1. amorphous Ga-Zn-O with Ga:Zn = 2:1, Ga atom (bonded to 4 O; 3.52 Å from the defect) at interstitial H (charge -1; as a hydroxyl; nearest metals Ga at 2.3 Å, Zn at 2.4 Å, Ga at 2.5 Å, Ga at 2.5 Å and Zn at 2.7 Å): HSE06 on r2SCAN geometries (remark: such values missed their lab check; a learned potential made the glass; metals trap two of the electrons; includes a lasting rearrangement of the glass) ⁷¹Ga NMR quadrupolar coupling parameter C_Q 13.3 MHz
2. amorphous Ga-Zn oxide (Ga:Zn = 5:1), Ga atom (bonded to 4 O; 2.63 Å from the defect) at interstitial H (charge -1; as a hydroxyl; nearest metals Ga at 2.4 Å, Ga at 2.5 Å, Ga at 2.6 Å, Ga at 3.1 Å and Ga at 3.2 Å): r²SCAN (remark: such values missed their lab check; a learned potential made the glass; metals trap two of the electrons; includes a lasting rearrangement of the glass) ⁷¹Ga NMR quadrupolar coupling parameter C_Q 18.3 MHz, quadrupole asymmetry parameter η 0.36
3. amorphous In-Ga-Zn oxide (In:Ga:Zn = 1:4:1), Ga atom (bonded to 5 O; to 6 O without the defect; 2.48 Å from the defect) at an O vacancy (charge 0; the missing O was bonded to 3 Ga; nearest metals Ga at 1.5 Å, Ga at 1.7 Å, Ga at 2.5 Å, Ga at 3.3 Å and Ga at 3.5 Å): HSE06 on r2SCAN geometries (remark: such values missed their lab check; a learned potential made the glass) ⁷¹Ga NMR quadrupolar coupling parameter C_Q 20.1 MHz
4. amorphous In-Ga-O with In:Ga = 1:5, Ga atom (bonded to 4 O; to 5 O without the defect; 2.31 Å from the defect) at an O vacancy with two H 4.2 and 7.2 Å away (charge +2; as one H on metal and a hydroxyl; the missing O was bonded to 3 Ga; the metals nearest to the vacant site are Ga at 1.9 Å, Ga at 2.2 Å, Ga at 2.3 Å, Ga at 3.0 Å and Ga at 3.0 Å): LAK on r2SCAN geometries (remark: such values missed their lab check; a learned potential made the glass) ⁷¹Ga NMR quadrupolar coupling parameter C_Q 30.5 MHz
5. amorphous form of Ga2O3, Ga atom (bonded to 5 O; 2.53 Å from the defect) at interstitial H (charge -1; as a hydroxyl; nearest metals Ga at 2.4 Å, Ga at 2.5 Å, Ga at 2.7 Å, Ga at 3.3 Å and Ga at 3.3 Å): LAK on r2SCAN geometries (remark: such values missed their lab check; a learned potential made the glass; metals trap two of the electrons; includes a lasting rearrangement of the glass) ⁷¹Ga NMR quadrupolar coupling parameter C_Q -16.7 MHz
6. amorphous Ga-Zn-O with Ga:Zn = 1:1, Ga atom (bonded to 4 O; 2.99 Å from the defect) at interstitial H (charge -1; as H on metal; nearest metals Zn at 1.6 Å, Zn at 1.6 Å, Ga at 2.7 Å, Ga at 3.0 Å and Ga at 3.4 Å): LAK on r2SCAN geometries (remark: such values missed their lab check; a learned potential made the glass; usually not the lowest form at this charge; includes a lasting rearrangement of the glass) ⁷¹Ga NMR quadrupolar coupling parameter C_Q 17.2 MHz
7. amorphous In-Ga oxide (In:Ga = 1:2), Ga atom (bonded to 4 O at 1.78 to 1.87 Å), defect-free, quenched sample 8: HSE06 on r2SCAN geometries (remark: such values missed their lab check; a learned potential made the glass; the sign means little, as η is near 1) ⁷¹Ga NMR quadrupolar coupling parameter C_Q -18.7 MHz